Calculated properties

orthorhombic TiHfO₄ (space group Pmc2₁)
functional: PBE0
calculated largest Eg near the Fermi energy: 5.129 eV
calculated occupied-unoccupied gap: 5.129 eV
measured: TiHfO4 (orthorhombic, Pbcn): optical gap = 3.42 eV (film, annealed, indirect allowed transition, XPS Hf:Ti 0.38:0.62, optical absorption)

hexagonal GaInTe₂ (space group P6̄m2), neutral missing indium atom (v_In), relative to the pure elements, supercell of 32 atoms
functional: MACE-MPA-0+D3(BJ) (machine-learned potential)
ΔEf: 1.6 eV

trigonal AlGaN₂(112̄0) (space group P3m1), 9.5 Å thick layer
functional: GGA-PBE
electron affinity χ: 3.6 eV

bcc Fe, substitutional silver atom (Ag_Fe), site fraction 1/32
functional: r²SCAN
near-Fermi-level density of states (DOS, window half-width ≈ 0.4 eV): 0.705 states/eV per atom
spin polarization ratio near the Fermi energy: -62.97 %
maximum spin magnetic moment on a single atom: 2.769 Bohr magnetons

In4Te2SeS (space group P3m1), P substituting for S, 1 in 4
functional: vdW-DF-C09
remark: doubtful
net μ_spin per cell: 0.401 Bohr magnetons
maximum spin magnetic moment on a single atom: 0.084 Bohr magnetons

rhombohedral Ga₂TeSe (space group R3m), freestanding sheet, 1 layer thick
functional: LDA
remark: doubtful
electron affinity χ: 4.0 eV

orthorhombic AlCuTi₂(110) (space group Pmmm), 4.6 Å thick layer
functional: r²SCAN
avg. NN distance rNN: 2.579 Å
minimum nearest-neighbour distance: 2.524 Å

Mn (space group Fm-3m), (001) surface, 3.5 Å film
functional: GGA-PBEsol
remark: doubtful
work function φ: 4.1 eV
measured: Mn (I-43m): work function = 4.14 eV (contact potential)

triclinic Na₆AsPS₄Se₄ (space group P1)
functional: GGA-PBEsol
average distance between As and its 4 nearest neighbours: 2.270 Å

orthorhombic SnSi₂Ge₃(100) (space group Pmn2₁), H-terminated 8.1 Å slab
functional: PET-OMAD-S (machine-learned potential)
surface formation energy with respect to the bulk and H₂ molecules: 0.246 J/m2

MoTaNb₂S₄Se₄, freestanding sheet
functional: r²SCAN
near-Fermi-level density of states (DOS, window half-width ≈ 0.4 eV): 0.538 states/eV per atom

orthorhombic SnGe(100) (space group Pmma), H-terminated 6.5 Å slab
functional: LDA
electron affinity χ: 3.9 eV